r²SCAN run on monoclinic ordered Ga0.5Al0.5P in C2, nickel substitutional on aluminum (site 2 of 4), site fraction 1/8 finished: unit cell dimension a = 7.729 angstrom, lattice parameter b = 21.56 angstrom, lattice parameter c = 5.464 angstrom, ⟨d_NN⟩ (dopant site, 4-fold coordination) = 2.219 angstrom, ΔV/V (per-atom volumes) = -1.472 %
r²SCAN run on rhombohedral Al2In2Sc3N7 in R3m, oxygen substitutional on nitrogen (site 7 of 7), with 14.3% oxygen finished: unit cell dimension a = 3.119 angstrom, lattice parameter c = 55.95 angstrom, ⟨d_NN⟩ (dopant site, 6-fold coordination) = 2.504 angstrom, ΔV/V (per-atom volumes) = 3.544 %